| Crystal | System | Theory | Distance from the Hf solute to the nearest Cu atom [angstrom] | net Bader charge of the Hf solute [e] | V_Vor(Hf solute) [Å^3] |
|---|---|---|---|---|---|
| Hf segregant at the Σ11 (113)[1-10] STGB in fcc Cu | most stable site, one solute atom per 0.85 nm² | r²SCAN | 2.61 | 1.59 | 13.5 |